First-principles data

We ran DFT (r2SCAN) on interstitial He in RbTi3TaSi6As2 [Amm2] and found that its binding energy of a single interstitial He atom is -0.79 eV, its volume occupied by a single inserted He atom is 6.1 Å³ and its change in the cell's net magnetic moment due to a single helium interstitial is 0.00 μB. When interstitial He in Cs3W2Si2N8 [I-42d] is calculated with DFT (r2SCAN), the binding energy of a single interstitial He atom is 0.02 eV, the volume occupied by a single inserted He atom is 0.5 Å³ and the change in the cell's net magnetic moment due to a single helium interstitial is 3.43 μB. We ran DFT (r2SCAN) on an interstitial helium atom in PaLuO4 [P4/mmm] and found that its binding energy of a single interstitial He atom is -0.92 eV, its volume occupied by a single inserted He atom is 2.0 Å³ and its change in the cell's net magnetic moment due to a single helium interstitial is 0.00 μB. When an interstitial helium atom in Sn2Pd2Ir2Hf4SbAs [R3m] is calculated with DFT (r2SCAN), the binding energy of a single interstitial He atom is -0.94 eV and the volume occupied by a single inserted He atom is 2.3 Å³. When an interstitial helium atom in V2La2NaKO8 [P4mm] is calculated with SCAN (remark: in a cell of 28 atoms), the binding energy of a single interstitial He atom is -0.33 eV and the volume occupied by a single inserted He atom is 5.8 Å³. We ran DFT (r2SCAN) on an interstitial helium atom in ThSc8Si2S9 [C2/m] and found that its binding energy of a single interstitial He atom is -0.29 eV, its volume occupied by a single inserted He atom is 3.2 Å³ and its change in the cell's net magnetic moment due to a single helium interstitial is 0.00 μB. When an interstitial helium atom in NaCl-type BaO is calculated with DFT (r2SCAN), the binding energy of a single interstitial He atom is -0.87 eV, the volume occupied by a single inserted He atom is 5.8 Å³ and the change in the cell's net magnetic moment due to a single helium interstitial is 0.00 μB. When interstitial He in Zr9Ga2C6 [P-31m] is calculated with DFT (r2SCAN), the binding energy of a single interstitial He atom is -0.98 eV, the volume occupied by a single inserted He atom is 4.2 Å³ and the change in the cell's net magnetic moment due to a single helium interstitial is 0.00 μB.